Calculated properties

Calculations on a substitutional Na impurity at the K site in potassium tetrafluoridobromate(III) in No. 140 (1 in 4) with DFT-PBEsol yield a substitution energy E_sub of 0.56 eV. With BEEF-vdW, we obtain for Ti substituting for Zr in Mg3ZrCu4 in R-3m (1 in 4) (remark: doubtful: it includes the strain energy of another functional's geometry) a substitution energy E_sub of 0.32 eV. With DFT-PBEsol, we obtain for a substitutional As impurity at the Fe site (site 2 of 2) in hexagonal BaFeO3 (1 in 6) a substitution energy E_sub of -0.30 eV. With DFT-r2SCAN, we obtain for Zn substituting for Cu in ZrRh2Cu in P4/mmm (1 in 8) a substitution energy E_sub of -0.89 eV. With MACE-MPA-0+D3(BJ) (machine-learned potential), we obtain for a substitutional Cl impurity at the S site (site 2 of 3) in Zn6S3Se2Te in No. 8 (1 in 9) a substitution energy E_sub of 0.25 eV. With DFT (LDA), we obtain for Cd substituting for Ti in C15 TiCo2 in Fd-3m (1 in 8) (remark: doubtful: it includes the strain energy of another functional's geometry) a substitution energy E_sub of 1.52 eV. With DFT-HSE06, we obtain for a substitutional Ga impurity at the Ge site (site 12 of 13) in SnGe13 in No. 1 (1 in 26) (remark: doubtful: it includes the strain energy of another functional's geometry) a substitution energy E_sub of 0.27 eV. With PET-OMAD-S (machine-learned potential), we obtain for a substitutional Ti impurity at the W site in WFeCo2 in No. 123 (1 in 8) a substitution energy E_sub of -0.88 eV. With DFT-PBEsol, we obtain for a substitutional N impurity at the O site (site 2 of 2) in Mg2WMoO6 in No. 146 (1 in 24) (remark: doubtful: the cell isn't fully relaxed) a substitution energy E_sub of 2.05 eV. With DFT-HSE06, we obtain for Bi substituting for As in Ga3PAsSb in P-4m2 (1 in 4) (remark: doubtful: it includes the strain energy of another functional's geometry) a substitution energy E_sub of 1.14 eV. With PET-OMAD-S (machine-learned potential), we obtain for a substitutional Sc impurity at the Ti site in B11 TiAg (1 in 16) a substitution energy E_sub of 0.08 eV. With r2SCAN+rVV10, we obtain for a substitutional P impurity at the N site (site 4 of 5) in RbCN5O2 in No. 1 (1 in 20) a substitution energy E_sub of -4.55 eV. With BEEF-vdW, we obtain for a substitutional Se impurity at the Br site in lithium bromide in No. 136 (1 in 16) (remark: doubtful: it includes the strain energy of another functional's geometry) a substitution energy E_sub of 2.81 eV. With PET-MAD-S 1.6 (machine-learned potential), we obtain for a substitutional Mg impurity at the Ti site in alpha-TiAu (1 in 16) a substitution energy E_sub of 0.78 eV. With DFT-PBEsol, we obtain for Ag substituting for Fe in hcp Fe in P63/mmc (1 in 36) (remark: doubtful: it relaxed to a cell whose proportions differ from the given one's by over 8%) a substitution energy E_sub of 2.54 eV. Calculations on a substitutional Pd impurity at the Si site in ThSi2-type yttrium disilicide in No. 141 (1 in 20) with DFT-PBEsol yield a substitution energy E_sub of -2.40 eV. With DFT-PBEsol, we obtain for a substitutional Ge impurity at the Nb site in orthorhombic potassium metaniobate (1 in 8) a substitution energy E_sub of 6.23 eV. Calculations on W substituting for Cr in CrFe2Al in P4/mmm (1 in 8) with DFT-PBEsol yield a substitution energy E_sub of -0.11 eV. With DFT (LDA), we obtain for a substitutional C impurity at the O site in zinc orthosilicate phase II (1 in 16) (remark: doubtful: it includes the strain energy of another functional's geometry) a substitution energy E_sub of 8.15 eV. Calculations on Zn substituting for Nb in cubic perovskite BaNbO3 in Pm-3m (1 in 8) with DFT-PBEsol yield a substitution energy E_sub of 2.26 eV. Calculations on a substitutional Rh impurity at the Ti site (3-fold site) in Ti8C5 in No. 166 (1 in 16) with DFT-r2SCAN yield a substitution energy E_sub of 1.11 eV. Calculations on a substitutional In impurity at the Sr site (4-fold site) in strontium hafnium oxide in No. 63 (1 in 8) with DFT-r2SCAN yield a substitution energy E_sub of 5.46 eV. Calculations on a substitutional Sb impurity at the Al site in α-titanium aluminium carbide 312 (1 in 8) with DFT-PBEsol yield a substitution energy E_sub of -0.82 eV. With DFT-PBEsol, we obtain for a substitutional Mn impurity at the Cu site in stannite-type copper cobalt tin sulphide (1 in 8) a substitution energy E_sub of 0.13 eV.